{"formula": "K2Mg(CO3)2·4H2O", "sg": "P21/c, #14", "xc": "r2SCAN+rVV10", "shear modulus [GPa]": 10.9, "Young's modulus [GPa]": 29.6, "Poisson ratio": 0.35, "density [g/cm³]": 2.14, "hydrostatic bulk modulus [GPa]": 30.6, "universal anisotropy index": 1.1, "experiment": "density = 2.03 g/cm³ (baylissite, from X-ray cell)"}
{"formula": "Zr5Al2Sb", "sg": "I4/mcm, #140", "xc": "r2SCAN", "interband ε2 (3 eV)": 12, "interband ε2 (5 eV)": 8.6}
{"formula": "Sr4Ru4O11", "sg": "P1, #1", "case": "99Ru Mössbauer resonance", "xc": "r2SCAN", "mean isomer shift against Ru metal [mm/s]": -0.37}
{"formula": "Lu2RhIr", "sg": "Fm-3m, #225", "xc": "r2SCAN", "wavelength (dip in reflectance) [nm]": 440, "reflectance (dip in reflectance) [%]": 24}